{"compound": "ordered W0.5Mo0.5Se2", "space_group": "P-3m1", "system": "uniaxial strain ε = -1.5% along [11-20]", "method": "PBE+D3(BJ)", "lattice constant a [Å]": 3.274, "lattice constant c [Å]": 25.58, "density [g/cm³]": 8.408, "mean distance to the nearest neighbour [Å]": 2.525, "shortest distance from W to its first shell of neighbours [Å]": 2.529, "longest distance from W to its first shell of neighbours [Å]": 2.540}
{"compound": "HfZrSe3Te", "space_group": "P3m1", "system": "under biaxial strain of -0.5% in the (0001) plane", "method": "r²SCAN+D3(BJ)", "lattice constant a [Å]": 3.796, "lattice constant c [Å]": 12.71, "density [g/cm³]": 6.641, "mean distance to the nearest neighbour [Å]": 2.707, "shortest distance from Se to its first shell of neighbours [Å]": 2.646, "longest distance from Se to its first shell of neighbours [Å]": 2.694}
{"compound": "Mg10AlAs", "space_group": "Amm2", "system": "uniaxial strain ε = -1.2% along [010]", "method": "PBEsol", "lattice constant a [Å]": 10.20, "lattice constant b [Å]": 3.147, "lattice constant c [Å]": 15.74, "density [g/cm³]": 2.267, "mean distance to the nearest neighbour [Å]": 2.991, "shortest distance from Mg to its first shell of neighbours [Å]": 2.899}
{"compound": "LaPt2GeSn", "space_group": "Pmm2", "method": "PBEsol", "lattice constant a [Å]": 4.468, "lattice constant b [Å]": 4.478, "lattice constant c [Å]": 10.34, "density [g/cm³]": 11.57, "mean distance to the nearest neighbour [Å]": 2.707, "shortest distance from Ge to its first shell of neighbours [Å]": 2.456}
{"compound": "WSSe", "system": "sheet", "method": "LDA", "lattice constant a [Å]": 3.191, "mean distance to the nearest neighbour [Å]": 2.433, "height between the outermost atoms [Å]": 3.235}
{"compound": "ordered Hf0.6Zr0.4N", "space_group": "Immm", "method": "PBEsol", "lattice constant a [Å]": 3.189, "lattice constant b [Å]": 4.514, "lattice constant c [Å]": 16.00, "density [g/cm³]": 11.36, "mean distance to the nearest neighbour [Å]": 2.235}
{"compound": "Mg5Ni9P7", "space_group": "P-6", "method": "PBE", "lattice constant a [Å]": 9.298, "lattice constant c [Å]": 3.649}
{"compound": "Sn3Si4C5Ge2", "space_group": "Cm", "method": "PBEsol", "lattice constant a [Å]": 13.25, "lattice constant b [Å]": 3.169, "lattice constant c [Å]": 10.06, "density [g/cm³]": 5.301, "mean distance to the nearest neighbour [Å]": 2.038, "β of the conventional cell [°]": 92.00}
{"compound": "KLaSi4", "space_group": "Pmmm", "method": "PBE", "lattice constant a [Å]": 3.975, "lattice constant b [Å]": 4.677, "lattice constant c [Å]": 7.407, "density [g/cm³]": 3.502, "mean distance to the nearest neighbour [Å]": 2.666, "shortest distance from La to its first shell of neighbours [Å]": 3.284}
{"compound": "PtNi3", "space_group": "P2/m", "system": "12 GPa", "method": "PBE", "lattice constant a [Å]": 2.546, "lattice constant b [Å]": 4.230, "lattice constant c [Å]": 4.384, "density [g/cm³]": 13.07, "mean distance to the nearest neighbour [Å]": 2.453, "shortest distance from Ni to its first shell of neighbours [Å]": 2.442}
{"compound": "Mg5ZnO6", "space_group": "Cmmm", "system": "4 GPa", "method": "PBEsol", "lattice constant a [Å]": 4.189, "lattice constant b [Å]": 12.57, "lattice constant c [Å]": 4.188, "density [g/cm³]": 4.260, "mean distance to the nearest neighbour [Å]": 2.085, "shortest distance from Mg to its first shell of neighbours [Å]": 2.076}
{"compound": "V2O5", "space_group": "I4/mmm", "observed": "V2O5 (Pmmn): density = 3.35 g/cm³ (298 K)", "method": "PBEsol", "lattice constant a [Å]": 4.934, "lattice constant c [Å]": 8.749, "density [g/cm³]": 2.836, "mean distance to the nearest neighbour [Å]": 1.776}
{"compound": "SnO", "space_group": "Pmn2_1", "observed": "SnO (tP4, P4/nmm): density = 6.45 g/cm³", "method": "r²SCAN+rVV10", "lattice constant a [Å]": 3.304, "lattice constant b [Å]": 5.765, "density [g/cm³]": 5.880, "mean distance to the nearest neighbour [Å]": 2.118, "shortest distance from Sn to its first shell of neighbours [Å]": 2.118, "longest distance from Sn to its first shell of neighbours [Å]": 2.127}
{"compound": "MgNiTi2O6", "space_group": "R3", "method": "PBEsol", "lattice constant a [Å]": 5.019, "lattice constant c [Å]": 13.75, "density [g/cm³]": 4.563, "mean distance to the nearest neighbour [Å]": 1.900, "shortest distance from Ti to its first shell of neighbours [Å]": 1.866, "longest distance from Ti to its first shell of neighbours [Å]": 2.098}
{"compound": "ordered Cd0.2Zn0.8S", "space_group": "I-4m2", "method": "PBE", "lattice constant a [Å]": 3.906, "lattice constant c [Å]": 27.89, "density [g/cm³]": 4.171, "mean distance to the nearest neighbour [Å]": 2.383}
{"compound": "Au2NaClBr2", "space_group": "P3m1", "system": "1 GPa", "method": "PBE", "lattice constant a [Å]": 4.180, "lattice constant c [Å]": 9.416, "density [g/cm³]": 7.134, "mean distance to the nearest neighbour [Å]": 2.810, "shortest distance from Au to its first shell of neighbours [Å]": 2.807, "longest distance from Au to its first shell of neighbours [Å]": 2.922}